Computed values

At the PBEsol ΔSCF on r²SCAN+rVV10 geometries level, a B atom (in B2H6; bonded to 4 H) of reacted B2H6 (rearranged) on a-Si₃N₄ surface at coverages of 4.3 nm⁻² for NH₂ and 4.3 nm⁻² for NH (surface coverage 0.86 nm⁻²) (remark: its lab check passed, but had no case like this; one small patch, and a learned potential made the glass; the surface is metastable, as it has a lower form; other products may be lower) shows a B 1s core-electron binding energy (CEBE) from the adsorbate-free substrate's vacuum level on a scale anchored to one measured line of 192.54 eV.

According to HSE06 ΔSCF on r²SCAN+rVV10 geometries, a B atom (in BF2; bonded to 2 F, and to C of the surface) of reacted BF3 (split into CH3BF2 (with CH3 from the slab, with no bond to the surface) and F (on Si)) on amorphous SiO₂ surface with Si-CH₃ species at an areal density of 4.1 nm⁻² (surface coverage 0.69 nm⁻²) (remark: its lab check passed, but had no case like this; one small patch, and a learned potential made the glass; other products may be lower) has a B 1s core-electron binding energy (CEBE) from the adsorbate-free substrate's vacuum level on a scale anchored to one measured line of 198.56 eV.

At the HSE06 ΔSCF on r²SCAN+rVV10 geometries level, a B atom (in B2H6; bonded to 4 H) of reacted B2H6 (rearranged) on hydroxylated monoclinic HfO2(-111), with 2.3 terminal OH and 2.3 bridging OH per nm² (coverage 0.76 per nm²) (remark: its lab check passed, but had no case like this; other products may be lower) shows a B 1s core-electron binding energy (CEBE) from the adsorbate-free substrate's vacuum level on a scale anchored to one measured line of 193.72 eV.

At the r²SCAN ΔSCF on r²SCAN+rVV10 geometries level, a B atom (bonded to 3 F, and to 3 Mo of the surface) of intact adsorbed BF3 on bare Mo(110) (coverage 0.89 per nm²) (remark: its lab check passed, but had no case like this) shows a B 1s BE (vs. EF, one-point calibration to experiment) of 192.68 eV.

According to r²SCAN ΔSCF on r²SCAN+rVV10 geometries, a B atom (in C2H6B; bonded to 2 C, and to Si of the surface) of reacted BMe3 (split into C2H6B (on Si) and CH3 (on Si)) on bare Si(100) p(2×2) surface with tilted dimers (surface coverage 0.85 nm⁻²) (remark: its lab check passed, but had no case like this; other products may be lower; less sure, as electrons probably drifted into a level that the hole pulls down) has a B 1s core-electron binding energy (CEBE) from the adsorbate-free substrate's vacuum level on a scale anchored to one measured line of 194.29 eV.

At the RPBE ΔSCF on r²SCAN+rVV10 geometries level, a B atom (in B2H6; bonded to 3 H, and to N and Ta of the surface) of reacted B2H6 (rearranged) on adsorbate-free cubic-phase TaN(100) with structural distortion (surface coverage 0.65 nm⁻²) (remark: its lab check passed, but had no case like this; the thin slab distorts; the surface is metastable, as it has a lower form; the slab is probably too thin, so it may be 0.4 eV off; other products may be lower) shows a B 1s BE (vs. EF, one-point calibration to experiment) of 190.98 eV.

At the RPBE ΔSCF on r²SCAN+rVV10 geometries level, a B atom (in B2H5; bonded to 3 H and B, and to 2 Ni and Al of the surface) of reacted B2H6 (split into B2H5 (on Al and Ni) and H (on Ni)) on pristine NiAl(110) (surface coverage 1.08 nm⁻²) (remark: its lab check passed, but had no case like this; other products may be lower) shows a B 1s BE (vs. EF, one-point calibration to experiment) of 189.51 eV.

According to PBEsol ΔSCF on r²SCAN+rVV10 geometries, a B atom (bonded to 3 F, and to O of the surface) of intact adsorbed BF3 on (0001) face of ruthenium with 25% of its hcp hollows filled by oxygen in a 2×2 superstructure (surface coverage 0.99 nm⁻²) (remark: its lab check passed, but had no case like this) has a B 1s BE (vs. EF, one-point calibration to experiment) of 193.13 eV.

At the PBEsol ΔSCF on r²SCAN+rVV10 geometries level, a B atom (in B2H4; bonded to 3 H and B, and to Ru of the surface) of reacted B2H6 (split into B2H4 (on Ru) and 2 × H (on Ru)) on pristine RuAl(110) (surface coverage 1.00 nm⁻²) (remark: its lab check passed, but had no case like this; other products may be lower) shows a B 1s BE (vs. EF, one-point calibration to experiment) of 188.45 eV.